Computed values

crystal, space group, system, method, remark, result
"Sn ad-cluster of 2 atoms on a freestanding MoS2 sheet one layer thick, lacking one in 16 of its top S atoms", -, "most stable configuration found, no reaction with the surface", r2SCAN+rVV10, this method missed its lab check; the flat form isn't level, binding energy per atom relative to free atoms (positive = bound) 3.12 eV
"aqueous conversion of [CuI2(H2O)3] (square pyramidal, doublet) to [CuI2(H2O)4] (octahedral, doublet)", -, reaction balanced with liquid water, ωB97M-V/SMD//B3LYP-D4 with 12 explicit outer waters and a learned potential's vibrations, not checked against measurements; unsure by about 10 kJ/mol, standard ΔG at 25 °C 14.0 kJ/mol
hydroxylated bixbyite Y2O3(111) surface with 3.1 bridging OH groups per nm², -, "surface Y atom (bonded to 5 O, and to Cl of the adsorbate; 1.5 Å below the adsorbate-free surface's top heavy atom; one of 3 alike) beside reacted SiMe3Cl (split into C3H9Si (on O) and Cl (on Y)), surface coverage 0.52 nm⁻²", HSE06 ΔSCF on r2SCAN+rVV10 geometries, "its lab check passed, but had no case like this; its calibration, in a metal, may not carry over; other products may be lower; less sure for a transition metal in a compound", "Y 3d5/2 core ionization energy (relative to the vacuum level of the surface with no adsorbate, calibrated using one experimental peak) 160.51 eV"
vacant oxygen site near the boundary between amorphous SiO2 and the (-201) face of β-phase Ga2O3, -, "3.7 Å from interface 1 on the β-Ga2O3 side, 3-fold Ga-coordinated site", TASK, one site in one model; shallow levels aren't counted; a nearby site is lower; a lower state of another sort isn't counted, stable charge state at E_F = VBM of β-Ga2O3 2 e; favoured charge state q at E_F = E_CBM of β-Ga2O3 0.00 e
beta-gallia, C2/m, "pair made of Ca incorporated on the Ga sublattice and Cl incorporated on the O sublattice, charge +2, spin 1, on the Ga site with 4 O at a mean 1.84 Å and the O site with 3 Ga at a mean 1.91 Å, about C1 symmetry, nucleus: O with 2 Ga at 1.89 to 2.00 Å and 1 Ca at 2.18 Å, with the most spin", r2SCAN on HSE06 geometries, in a test radical the isotropic part was over 25% off the all-electron value, isotropic ¹⁷O hyperfine constant A_iso -46.3 MHz; electron–nuclear dipolar coupling constant T for ¹⁷O (A∥ = A_iso + 2T) -55.0 MHz
splitting of chemisorbed CH3Cl into adsorbed CH3 and a chlorine adatom on Al-terminated NiAl(100), -, -, RPBE//rev-vdW-DF2, not checked against measurements, ΔE of reaction with adsorbates at infinite separation -2.55 eV
cubic MgZn3Se4, P-43m, "As incorporated on the Mg sublattice, ordered phase of the alloy", DFT-HSE06, the host's gap may be too narrow, charge-state transition level (+/2+) referenced to the VBM 0.37 eV; charge-state transition level (+/2+) under the CBM 2.27 eV; charge-state transition level (0/+) referenced to the VBM 1.91 eV; charge-state transition level (0/+) under the CBM 0.73 eV; charge-state transition level (-/0) referenced to the VBM 2.30 eV; charge-state transition level (-/0) under the CBM 0.34 eV
reaction CH3CH(CH3)OH* → CH3C(CH3)OH* + H* on Ru(0001) precovered with 0.6 p-cymene per nm², -, "1.59 nm² cell, cymene: p-cymene", optB88-vdW//rev-vdW-DF2, the same calculation in rev-vdW-DF2 missed its lab check on clean surfaces' barriers; any barrier to entering the layer is left out, E_TS relative to the gas-phase reactant 0.00 eV
TiO2 glass, -, "reaction Ti-O + CH3OH → Ti-OCH3 + H-O of one molecule with one Ti-O bond, representative scissile bond of 1.95 Å, attacked Ti center 6-fold coordinated by O, departing O 3-fold by Ti, angled 107° and 135° from that bond", r2SCAN+rVV10, a learned potential made the glass; other bonds change too, ZPE correction to the energy of the unreacted molecule next to the bond (relative to the free gas and bare glass) 0.18 eV
cubic RuSi (ruthenium monosilicide), Pm-3m, "Ti diffusion via vacancies, at a Si lattice site with a paired Si vacancy, rich limits bounded by the pure elements or by spontaneously forming vacancies, no competing compounds included", PBEsol on r2SCAN geometries, the same calculation in r2SCAN missed its lab check; diffusion in real samples may be far faster, "activation energy of diffusion with equilibrium vacancies, Ru-rich 3.76 eV; activation energy of diffusion with equilibrium vacancies, Si-rich 4.68 eV"
amorphous In-Zn-O with In:Zn = 2:1, -, "In atom (bonded to 5 O; 3.69 Å from the defect) at an O vacancy with one H 3.7 Å away (charge -1; as H on metal; the missing O was bonded to 1 In and 2 Zn; the metals nearest to the vacant site are Zn at 1.7 Å, In at 1.8 Å, Zn at 1.8 Å, Zn at 3.0 Å and In at 3.4 Å)", LAK on r2SCAN geometries, "such values missed their lab check, which had only other elements; a learned potential made the glass; it may ionize in a larger cell; metals trap two of the electrons, and in HSE06 such forms are almost never as stable as charge +1", indium-115 quadrupolar coupling C_Q -169 MHz
hexagonal La2O3, P-3m1, "Sb on La's site, net spin 1 μB at charge -1 and 0 μB at charge -2, in a metastable form at charge -1", DFT-HSE06, one charge is never the lowest (negative U), charge-state transition level (2-/-) referenced to the VBM 3.20 eV; charge-state transition level (2-/-) under the CBM 2.04 eV
perovskite CaTiO3 with 1 Pb for Ca in 8 formula units, -, "stress-free, space group Pm, pseudocubic axes a ≤ b ≤ c", DFT-PBEsol, not checked against measurements; the perovskite cell's tilts and polarity may come from its cation order, "⟨B–X–B⟩ angle (B = octahedral cation, X = bridging anion) 155.4 degrees; largest deviation of α, β or γ from 90° 0.8 degrees"
surface-hydroxylated α-Al2O3(0001) with bridge-bonded OH at an areal density of 15.3 nm⁻², -, "band of the bend of OH bonded to two Al (the higher in wavenumber of 2 such; one mode per cell) at the reacting site after the step O-H* + RuCp2 → O-Ru(C5H5)* + CpH, slab model with a cell area of 1.4 nm²", r2SCAN+rVV10, "not checked against measurements; the product may have lower forms; less sure, as it couples to atoms that were held", infrared intensity per cell for polarization perpendicular to the surface 20 km/mol
MgO (magnesium monoxide), -, "Ag incorporated on the Mg sublattice, total spin moment of 2 μB in the +1 charge state and 1 μB in the 0 charge state", DFT-HSE06, such energies were too low in their lab check, "vertical emission energy for recombination of a conduction band electron with the defect in charge state +1 3.71 eV; vertical defect-to-conduction-band transition energy, initial charge 0 5.97 eV; vertical luminescence energy for valence-band hole capture, initial defect charge 0 0.57 eV; vertical photoionisation energy for hole release from charge state +1 2.83 eV"
amorphous 1:2:1 indium-gallium-zinc oxide, -, "Ga atom (neighbours O at 1.83, 1.92, 1.94 and 1.99 Å; H at 1.70 Å; nearest metal Ga at 2.97 Å; 1.7 Å from the defect) at an O vacancy holding two H (charge 0; as two H on metals; the missing O was bonded to 2 In, 1 Ga and 1 Zn; nearest metals Zn at 2.1 Å, In at 2.2 Å, Ga at 2.3 Å, In at 2.4 Å and In at 3.3 Å)", LAK on r2SCAN geometries, such values missed their lab check; a learned potential made the glass, ⁷¹Ga quadrupolar coupling constant C_Q -21.9 MHz; η_Q 0.69